Computed values

formula	symmetry	method	remark	enthalpy of formation [eV per atom]
monoclinic ordered Si0.5Ge0.25Sn0.25	Cm, #8	SCAN+rVV10	doubtful: it includes the strain energy of another functional's geometry	0.23